r²SCAN predicts that Sc2O2Se in I4/mmm has a m*_DOS (electrons) of 5.5 m₀, a N_C (300 K) of 3.2e+20 per cm³, an E_CB2 − E_CB1 of 0.98 eV, a hole mass of 0.54 m₀, a m_dh* of 3.2 m₀ and a 300 K effective density of valence-band states N_V of 1.5e+20 per cm³.
r²SCAN predicts that BaBiMgF7 in P21/c has a m*_DOS (electrons) of 4.5 m₀, a N_C (300 K) of 2.4e+20 per cm³, an E_CB2 − E_CB1 of 0.00 eV, a hole mass of 5.7 m₀, a m_dh* of 4.8 m₀ and a 300 K effective density of valence-band states N_V of 2.7e+20 per cm³.
r²SCAN predicts that Mg2TaPd3Sb3 in Cc has a m*_DOS (electrons) of 2.4 m₀, a N_C (300 K) of 9.2e+19 per cm³, an E_CB2 − E_CB1 of 0.03 eV, a hole mass of 0.61 m₀, a m_dh* of 0.66 m₀ and a 300 K effective density of valence-band states N_V of 1.3e+19 per cm³.
r²SCAN predicts that ordered CaSe0.25S0.75 in P4/mmm has a m*_DOS (electrons) of 0.99 m₀, a N_C (300 K) of 2.5e+19 per cm³, an E_CB2 − E_CB1 of 0.00 eV, a hole mass of 0.81 m₀, a m_dh* of 1.3 m₀ and a 300 K effective density of valence-band states N_V of 3.9e+19 per cm³.